DFT results

Crystal  Space group  System  Method  Result
trigonal Al2 N1 P1  P3m1  -  PET-OMAD-S (machine-learned potential)  single-crystal elastic constant C44 39.15 GPa; ν (Hill average) 0.326; theoretical Vickers hardness (H_v, empirical model) 6.811 GPa; polycrystalline P-wave velocity 7.961 km/s; isotropic aggregate V_S 4.050 km/s; θ_D from elastic constants 548.7 K
tetragonal Se4 Sn1 Zr1  I-4  +2% biaxial strain in the (001) plane  PBE  mean atomic volume 35.2 Å3/atom
hcp Ag  P6_3/mmc  -  LDA  min. optical phonon freq. at Γ (imag. as negative) 75.29 cm^-1
thortveitite-type Mn2P2O7  C2/m  -  LDA+U  largest atomic spin magnetic moment 4.217 Bohr magnetons